DFT results

[PBE] CuO (#131), (101) slab, film thickness 5.1 Å: surface energy = 0.6 J m⁻²
[WC] GaRhNb2 (#47), (110) slab, film thickness 11.6 Å (remark: doubtful: it includes the strain energy of another functional's geometry): surface energy = 2.0 J m⁻²